{"compound": "monoclinic AsGa3P2", "space_group": "#8", "system": "Ga_As (q = 0) center (site 1 of 2), 36 atoms per supercell, pure elements as reference", "method": "PET-OMat-S (machine-learned potential)", "ΔE_f [eV]": 2.1}
{"compound": "tetragonal Al2PSb", "space_group": "#115", "system": "Cu_i (q = 0) center, 32 atoms per supercell, pure elements as reference", "method": "PBE", "ΔE_f [eV]": 1.5}
{"compound": "tetragonal InLa2Ni2", "space_group": "#127", "system": "v_Ni (q = 0) center, 30 atoms per supercell, pure elements as reference", "method": "r²SCAN", "ΔE_f [eV]": 0.2}
{"compound": "SiGe", "space_group": "Pmma", "system": "neutral Li interstitial, 32-atom cell, Ge-rich", "method": "PBE", "ΔE_f [eV]": 0.3}